CrDy3O6 (space group #148)
functional: DFT-HSE06
remark: 4f levels left out
calculated minimum vertical gap between the valence and conduction bands: 5.03 eV

Lu2WO6 (space group P2/c)
functional: DFT-HSE06
calculated minimum vertical gap between the valence and conduction bands: 4.81 eV
calculated E_gap with SO coupling: 4.73 eV
calculated density: 9.70 g/cm³
ΔE vs. competing phases: -13 meV/atom